- antipolar o-Hf<sub>0.5</sub>Zr<sub>0.5</sub>O<sub>2</sub> (010) film (Pbca, freestanding, 6 cation layers thick), indexing cell 10.0 × 5.2 × 5.1 Å, alternate-plane Hf/Zr order, substitution per face: 2 NH for O per 51 Å²: r²SCAN+rVV10 (remark: not checked against measurements; sensitive to the arrangement of H) interlayer relaxation between cation layers 1 and 2 relative to the bulk (numbered from the surface with the higher vacuum level) -6.2 %, interlayer relaxation between cation layers 2 and 3 relative to the bulk (numbered from the surface with the higher vacuum level) 0.5 %, interlayer relaxation between cation layers 3 and 4 relative to the bulk (numbered from the surface with the higher vacuum level) 0.1 %, interlayer relaxation between cation layers 4 and 5 relative to the bulk (numbered from the surface with the higher vacuum level) 0.6 %, interlayer relaxation between cation layers 5 and 6 relative to the bulk (numbered from the surface with the higher vacuum level) -6.5 %
- a free-standing (100) film of 6 cation layers cut from non-polar orthorhombic (Pbcn) ZrO2, indexed on a 5.0 × 5.6 × 5.2 Å cell, bare: r²SCAN+rVV10 (remark: this method missed its lab check; the Pbcn crystal isn't quite a minimum; it may have no barrier to the lower form; only metastable) Δd_1,2/d<sub>bulk</sub> (cation layers counted from the surface, average of both surfaces) -1.6 %, Δd_2,3/d<sub>bulk</sub> (cation layers counted from the surface, average of both surfaces) 1.2 %, Δd_3,4/d<sub>bulk</sub> (cation layers counted from the surface, average of both surfaces) 0.1 %